We ran ωB97M-V/C-PCM//B3LYP-D4 on the hydrolysis of the Ge–H bond in the germanium cluster model Ge(GeH3)2(OH)–H in aqueous solution (3 additional explicit water molecules, pure water, direct pathway without an adduct) (remark: this method missed its lab check; the change with temperature is unreliable; ωB97M-V's barriers for Ge and SiGe are far above those from measured etch rates) and found that its decadic logarithm of the Eyring–Polanyi rate per bond in s⁻¹ at 80 °C in neat water is -14.5 and its decadic logarithm of the Eyring–Polanyi rate per bond in s⁻¹ at 160 °C in neat water is -11.0.

When P on Si's site next to interstitial O in 4H-SiC (P63mc) (4H polytype, charge -1, on the Si site with 4 C at 1.88 to 1.89 Å, atom: C with 3 Si at 1.86 to 1.98 Å, 1 P at 1.88 Å and 1 O at 2.28 Å, 1.9 Å from the defect) is calculated with HSE06 ΔSCF on r²SCAN geometries (remark: such values missed their lab check), the C 1s binding energy shift with respect to the corresponding site in the pristine bulk is -0.22 eV and the ΔE_B(C 1s) relative to the perfect-crystal C site average is -0.24 eV.

We ran rev-vdW-DF2 on the reaction CH3N* → CH2N* + H* on Ru(10-15) (remark: not checked against measurements) and found that its reaction energy with each species adsorbed separately is -0.24 eV.

When CH3N(CH2)CH3* → CH3N(CH2)CH2* + H* on Al/Sc-terminated Al3Sc(111) is calculated with harmonic transition-state theory on RPBE//rev-vdW-DF2, the base-10 logarithm of the forward reaction rate constant in s⁻¹ at 200 °C is -0.3, the base-10 logarithm of the forward reaction rate constant in s⁻¹ at 300 °C is 2.0, the base-10 logarithm of the forward reaction rate constant in s⁻¹ at 400 °C is 3.7 and the lg(k_rev/s⁻¹) at 300 °C, site-normalised, unit coverages is 1.8.

When Al/Rh-terminated RhAl(110) with adsorbed CH2CHCHC is calculated with optB88-vdW//rev-vdW-DF2 (remark: the same calculation in rev-vdW-DF2 missed its lab check), the formation energy relative to CH4(g) and H2(g) is 4.82 eV.

We ran HSE06 on r²SCAN geometries on an In atom (bonded to 6 O; 3.86 Å from the defect) at an O vacancy holding two H (charge 0; as two H on metals; the missing O was bonded to 1 In, 1 Ga and 1 Zn; nearest metals Zn at 1.9 Å, Ga at 1.9 Å, In at 2.3 Å, Zn at 3.4 Å and Zn at 3.5 Å) in amorphous In-Ga-Zn oxide (In:Ga:Zn = 5:1:6) (remark: such values missed their lab check, which had only other elements; a learned potential made the glass) and found that its quadrupole coupling constant C_Q of ¹¹⁵In is -108 MHz.

We ran HSE06 on the point defect Pt_Si in β-Si3N4 (net spin moment: 1 μB for charge -1, 0 μB for charge -2) (remark: the spin is unsure) and found that its (-/2-) CTL above the VBM is 3.22 eV and its (-/2-) CTL below the CBM is 2.55 eV.

When α-cristobalite SiO2(101) (4.9 single silanols per nm²) with adsorbed PH3 (adsorbed as the whole molecule, 0.61 per square nanometre) is calculated with ωB97M-V//r²SCAN+rVV10 (remark: the same calculation in r2SCAN+rVV10 missed its lab check), the binding energy to the surface (negative if bound) is -0.32 eV.

When rock-salt MgO with 2 Be for Mg in 16 formula units (one quasi-random cell, (111) film at +2% biaxial strain, space group P1, pseudocubic axes a ≤ b ≤ c) is calculated with PBEsol (remark: not checked against measurements; includes local shifts around the defects), the average polar shift of Mg in the a direction is 0.029 Å, the mean Mg polar displacement along the b axis is 0.029 Å, the average polar shift of Mg in the c direction is 0.017 Å and the ionic polarisation using formal charges is 20.7 μC/cm2.

When the transition state of the gas-phase protolysis NiCp2 + N2H4 → Ni(NH2NH)Cp + CpH (triplet pathway) is calculated with ωB97X-D3(BJ), the d(H–C) of the forming bond is 1.19 Å and the MBO of the forming H–C bond is 0.72.

When gaseous Al2Cl6 (name: aluminium trichloride dimer) is calculated with r²SCAN-D4//ωB97X-D3(BJ), the ionization energy (adiabatic) is 10.66 eV.

We ran r²SCAN+rVV10 on polar orthorhombic (Pca21) Hf0.5Zr0.5O2 with Ti on 6.25% of the cation sites ((001) film at 0% biaxial strain, one quasi-random Hf15Zr15Ti2O64 cell, lowest unconstrained path found for polarization reversal in 32 formula units) and found that its volume per cation site (TS) is 33.24 Å3 and its computed energy band gap (at the transition state) is 3.4 eV.

When nitrogen substituting for oxygen in amorphous indium gallium oxide with In:Ga = 1:1 (O site, host d(O–Ga) = 1.89, 1.92, 2.20 Å and d(O–In) = 2.16 Å, E_F = E_CBM, μ = ½E(N2) and ½E(O2)) is calculated with HISS (remark: a learned potential made the glass; not checked against measurements, and a related check on crystals missed; one site in one model; includes a lasting rearrangement of the glass), the formation energy at charge +1 is 6.31 eV.

When In on Ga's site in zinc-blende GaP (F-43m) (in its lowest form at each charge) is calculated with DD-r²SCAN (remark: not checked against measurements), the isotropic elastic dipole in charge state 0 (positive for lattice expansion) is 5.6 eV.

We ran HSE06 on an O vacancy near the interface of amorphous SiO2 on amorphous InGaZnO4 (model 2) (0.5 Å into the amorphous SiO2 from interface 2, at a site bonded to 1 Si + 2 Zn) (remark: one site in one model) and found that its total spin moment in charge state 0 is 0.00 μ_B and its shortest Si-Zn distance across the vacancy in charge state 0 is 2.41 Å.

When NO adsorbed on Rh(111) is calculated with detailed balance with unit sticking on optB88-vdW//rev-vdW-DF2 (remark: the same calculation in rev-vdW-DF2 missed its lab check on binding energies), the log10 k_des (s⁻¹) at 200 °C is -10.3, the log10 k_des (s⁻¹) at 300 °C is -5.6 and the log10 k_des (s⁻¹) at 400 °C is -2.3.